Simulation summary

With MS1, we obtain for Hf2TaS4Te2 (P3m1, #156) a D(E) averaged from about 0.4 eV below to about 0.4 eV above EF of 0.345 states/eV per atom. With DFT-PBEsol, we obtain for a neutral vacancy on the arsenic sublattice (V_{As}) (site 1 of 8) in ordered In0.25Al0.75BAs2 (Cm, #8) (48-atom simulation cell) a D(E) averaged from about 0.4 eV below to about 0.4 eV above EF of 0.126 states/eV per atom. Calculations on substitutional molybdenum on the aluminum site (Mo_{Al}) (next to 6 Al and 6 Co) in Co2Al5 (P63/mmc, #194) (1 out of 20) with DFT-HSE06 yield a D(E) averaged from about 0.4 eV below to about 0.4 eV above EF of 0.249 states/eV per atom. With rSCAN, we obtain for Ru4BeSn7 (Imma, #74) (two solute atoms far from each other) a D(E) averaged from about 0.4 eV below to about 0.4 eV above EF of 0.596 states/eV per atom. With OFR2, we obtain for neutral antisite gold on the niobium sublattice (Au_{Nb}) in NbAu2 (I4/mmm, #139) (27-atom simulation cell) a D(E) averaged from about 0.4 eV below to about 0.4 eV above EF of 0.675 states/eV per atom. Calculations on substitutional yttrium on the gadolinium site (Y_{Gd}) in GdPdCd (P-62m, #189) (16.7% Y-doped) with DFT-HSE06 yield a D(E) averaged from about 0.4 eV below to about 0.4 eV above EF of 0.566 states/eV per atom, a spin polarisation in the vicinity of the Fermi level of 10.42 %, a M_tot per cell of 37.71 μ_B and a largest single-site spin moment (m_max) of 7.227 μ_B. Calculations on Ti5NbC3N3 (P3m1, #156) with r2SCAN+D3(BJ) yield a D(E) averaged from about 0.4 eV below to about 0.4 eV above EF of 0.328 states/eV per atom. Calculations on substitutional potassium on the tantalum site (K_{Ta}) (6-fold site) in ε-TaN (P-62m, #189) (1 out of 18) with DFT-PBEsol yield a D(E) averaged from about 0.4 eV below to about 0.4 eV above EF of 0.184 states/eV per atom. Calculations on a neutral vacancy on the silicon sublattice (V_{Si}) (site 1 of 7) in ordered Ge1.25Si1.75C (P1, #1) (32-atom simulation cell) with DFT-PBEsol yield a D(E) averaged from about 0.4 eV below to about 0.4 eV above EF of 0.165 states/eV per atom. With SG4, we obtain for substitutional antimony on the vanadium site (Sb_{V}) (12-fold site) in V5S4 (I4/m, #87) (1 out of 15) a D(E) averaged from about 0.4 eV below to about 0.4 eV above EF of 0.781 states/eV per atom. Calculations on a neutral vacancy on the silicon sublattice (v_{Si}) (next to 8 Mo and 2 Si) in TaVMo8Si6 (C2, #5) (32-atom simulation cell) with DFT-HSE06 yield a D(E) averaged from about 0.4 eV below to about 0.4 eV above EF of 0.501 states/eV per atom. With DFT-HSE06, we obtain for a neutral H interstitial in AuSn2Sb (R-3m) (28-atom cell) a D(E) averaged from about 0.4 eV below to about 0.4 eV above EF of 0.360 states/eV per atom. Calculations on V substituting for Mn in Cu2Sb-type MnAlGe (P4/nmm) (1 in 8) with DFT-PBEsol yield a D(E) averaged from about 0.4 eV below to about 0.4 eV above EF of 0.486 states/eV per atom, a spin polarisation in the vicinity of the Fermi level of -4.92 %, a M_tot per cell of 14.98 μ_B and a largest single-site spin moment (m_max) of 2.072 μ_B. With DFT-r2SCAN, we obtain for AuInSb (F-43m) a D(E) averaged from about 0.4 eV below to about 0.4 eV above EF of 0.509 states/eV per atom. Calculations on NaCl-type AlP with DFT-PBEsol (remark: doubtful) yield a D(E) averaged from about 0.4 eV below to about 0.4 eV above EF of 0.302 states/eV per atom. With TASK, we obtain for a neutral vacancy on the tantalum sublattice (v_{Ta}) (site 4 of 5) in Ta5VCN5 (P3m1, #156) (48-atom simulation cell) a D(E) averaged from about 0.4 eV below to about 0.4 eV above EF of 0.219 states/eV per atom. With HSE03, we obtain for Zr2Nb3MoN6 (Amm2, #38) a D(E) averaged from about 0.4 eV below to about 0.4 eV above EF of 0.283 states/eV per atom. With DFT-HSE06, we obtain for Cu substituting for Rh in La2RhZn3 (Pmm2) (1 in 4) a D(E) averaged from about 0.4 eV below to about 0.4 eV above EF of 0.626 states/eV per atom. Calculations on Pd5AuAl6 (P2/m, #10) with DFT-HSE06 yield a D(E) averaged from about 0.4 eV below to about 0.4 eV above EF of 0.223 states/eV per atom. With DFT-r2SCAN, we obtain for La substituting for Yb (site 1 of 3) in Yb7Au3 (P63mc) (1 in 28) (remark: doubtful: two programs disagree under PBEsol) a D(E) averaged from about 0.4 eV below to about 0.4 eV above EF of 6.271 states/eV per atom. Calculations on B substituting for C in CaC6 (P63/mmc) (2.08% B) with DFT-PBEsol yield a D(E) averaged from about 0.4 eV below to about 0.4 eV above EF of 0.197 states/eV per atom. Calculations on TaRhGe (Pnma) with rev-vdW-DF2 yield a D(E) averaged from about 0.4 eV below to about 0.4 eV above EF of 0.396 states/eV per atom. Calculations on neutral antisite ruthenium on the zirconium sublattice (Ru_{Zr}) in Zr2RuPd (P4/mmm, #123) (32-atom simulation cell) with DFT-PBEsol yield a D(E) averaged from about 0.4 eV below to about 0.4 eV above EF of 0.747 states/eV per atom. With SOGGA, we obtain for a neutral vacancy on the niobium sublattice (V_{Nb}) (11-fold site) in Nb5Ga2Sb (I4/mcm, #140) (32-atom simulation cell) a D(E) averaged from about 0.4 eV below to about 0.4 eV above EF of 0.532 states/eV per atom. With optB88-vdW, we obtain for Y2AgSn (P4/mmm, #123) a D(E) averaged from about 0.4 eV below to about 0.4 eV above EF of 0.803 states/eV per atom, a G_Hill of 23.66 GPa, an E_Hill of 63.12 GPa, a C11 of 97.40 GPa, a C12 of 36.17 GPa and a C13 of 56.16 GPa. Calculations on TiPd3 (I4/mmm) with DFT-r2SCAN yield a D(E) averaged from about 0.4 eV below to about 0.4 eV above EF of 0.571 states/eV per atom. With MVS, we obtain for neutral antisite niobium on the hafnium sublattice (Nb_{Hf}) (11-fold site) in Hf6NbSn2 (P31m, #157) (27-atom simulation cell) a D(E) averaged from about 0.4 eV below to about 0.4 eV above EF of 0.590 states/eV per atom. Calculations on substitutional tantalum on the scandium site (Ta_{Sc}) (4-fold site) in Sc5Si2Sb (Fmmm, #69) (1 out of 20) with optB88-vdW yield a D(E) averaged from about 0.4 eV below to about 0.4 eV above EF of 1.192 states/eV per atom. With BLYP, we obtain for WV2O5N (Pc, #7) (two solute atoms far from each other) a D(E) averaged from about 0.4 eV below to about 0.4 eV above EF of 0.420 states/eV per atom, a spin polarisation in the vicinity of the Fermi level of 90.71 %, a M_tot per cell of 5.986 μ_B and a largest single-site spin moment (m_max) of 1.380 μ_B. With DFT-r2SCAN, we obtain for substitutional phosphorus on the sulfur site (P_{S}) in Cu2ZnAsS4 (I-42m, #121) (1 out of 16) a D(E) averaged from about 0.4 eV below to about 0.4 eV above EF of 0.277 states/eV per atom. With DFT-HSE06, we obtain for Sc2GeSe (P4/mmm, #123) a D(E) averaged from about 0.4 eV below to about 0.4 eV above EF of 0.177 states/eV per atom. Calculations on MgNiP (P4/nmm, #129) with rev-vdW-DF2 yield a D(E) averaged from about 0.4 eV below to about 0.4 eV above EF of 0.540 states/eV per atom.